Simulation summary

AgSbGa2S5, sheet, +2% biaxial strain in its plane
functional: GGA-PBEsol
remark: doubtful
E_strained − E_unstrained: 4.231 meV atom⁻¹

TiZr6Bi (P-3)
functional: mBEEF
theoretical bandgap energy: 0.00 eV

Cd3Lu4Ga (P4/mmm)
functional: PET-OMAD-S (machine-learned potential)
single-crystal elastic constant C44: 45.29 GPa
νH: 0.330
longitudinal sound speed in the polycrystalline material: 3.204 km/s
aggregate shear-wave velocity VS: 1.613 km/s
θD^el: 190.0 K

Bi2AsSe2 (C2/m)
functional: r2SCAN+D3(BJ)
mean first-shell distance at the Bi site: 2.863 Å

BaCaCu8Sb4 (C2/m)
functional: HSE
theoretical bandgap energy: 0.00 eV

BaLaN (P4/nmm)
functional: r²SCAN
enthalpy of formation: -0.91 eV per atom

Ti3IrPt2Si3 (P3m1)
functional: r²SCAN
D_calc: 8.765 g/cm³
mean nearest-neighbour distance: 2.512 Å
lattice parameter along the a axis: 4.067 Å
lattice parameter c: 10.72 Å
avg. NN distance at the Ir site (8 neighbors): 2.582 Å

lithium ytterbium oxide (R-3m)
functional: GGA-PBEsol
θD^el: 376.6 K

ScRh4Al3 (Pmmm)
functional: SCAN
remark: doubtful: it includes the strain energy of another functional's geometry
enthalpy of formation: -1.25 eV per atom

HfTiNi2Si2 (R3m), -1% equibiaxial strain in (0001)
functional: r²SCAN
CBM effective mass: 0.78 m0

LaAlS3 (R-3c), under uniaxial strain of +1.5% in the [1-100] direction
functional: r²SCAN
E_strained − E_unstrained: 1.151 meV atom⁻¹
axial stress under uniaxial loading (tensile positive): 1.258 GPa

Ta5V3N6 (C2/m)
functional: r²SCAN
remark: doubtful: two programs disagree under PBEsol
D_calc: 12.43 g/cm³